DFT results

Task: estimate the MACE-MPA-0 (machine-learned potential) result for Co at the Mn position (Co_Mn) in SrMnNiAs2 (I-4m2) (1 in 5).
Answer: substitution energy E_sub 0.09 eV

Task: estimate the DFT-r2SCAN result for Pb at the Y position (Pb_Y) in AlB2-type yttrium diboride (P6/mmm) (1 in 8).
Answer: substitution energy E_sub 4.14 eV

Task: estimate the PET-OMat-S+D3(BJ) (machine-learned potential) result for P at the S position (P_S) (site 3 of 7) in Cd4HgZn2S7 (Cm) (1 in 21).
Answer: substitution energy E_sub 2.04 eV

Task: estimate the DFT-r2SCAN result for Pb substituting for Ga in Sc2ZnGa (P4/mmm) (1 in 8).
Answer: substitution energy E_sub 0.72 eV

Task: estimate the DFT-r2SCAN result for Ta substituting for Zr (site 2 of 2) in Y4Zr3O12 (P-1) (1 in 6).
Answer: substitution energy E_sub 3.22 eV

Q: What does DFT-HSE06 give for Si substituting for Al (next to 6 Al, 6 Ni and 2 Pt) in PtNi2Al3 (Pmmm) (1 in 12)?
A: The substitution energy E_sub is 0.67 eV.

Task: estimate the WC result for As at the S position (As_S) in ordered AgInS0.5Te1.5 (C2) (1 in 4) (remark: doubtful: it includes the strain energy of another functional's geometry).
Answer: substitution energy E_sub 1.37 eV

Task: estimate the DFT-HSE06 result for Zr at the Ta position (Zr_Ta) in 2H-tantalum(IV) selenide (P6_3/mmc) (1 in 8) (remark: doubtful: it includes the strain energy of another functional's geometry).
Answer: substitution energy E_sub -1.18 eV

Task: estimate the PET-MAD-S 1.6+D3(BJ) (machine-learned potential) result for Ag substituting for Na (6-fold site) in Fr2Na3I5 (C2/m) (1 in 9).
Answer: substitution energy E_sub 2.80 eV

Task: estimate the r²SCAN+SOC result for Ga at the Ge position (Ga_Ge) in TiGeO4 (Cmmm) (1 in 4).
Answer: substitution energy E_sub 1.22 eV

Task: estimate the DFT-HSE06 result for W substituting for Pt in fluorite-type PtSn2 (Fm-3m) (1 in 8) (remark: doubtful).
Answer: substitution energy E_sub 3.64 eV

Task: estimate the SevenNet-0 (machine-learned potential) result for Li substituting for Pd (site 3 of 3) in Pd5Au2Cu (Pbam) (1 in 20).
Answer: substitution energy E_sub -1.24 eV

Task: estimate the BEEF-vdW result for Al substituting for Si (6-fold site) in ZrNi6Si4 (P-6m2) (1 in 12).
Answer: substitution energy E_sub 0.27 eV

Q: What does optB88-vdW give for La at the Ba position (La_Ba) in C14 Laves phase BaMg2 (1 in 12) (remark: doubtful: it includes the strain energy of another functional's geometry)?
A: The substitution energy E_sub is 0.41 eV.

Q: What does DFT-HSE06 give for O at the N position (O_N) (6-fold site) in Mg3MnN3 (Cmcm) (1 in 12)?
A: The substitution energy E_sub is -2.79 eV.

Q: What does PET-MAD-S 1.6 (machine-learned potential) give for In at the Sn position (In_Sn) in SnHg3Se4 (I-42m) (1 in 4)?
A: The substitution energy E_sub is -1.16 eV.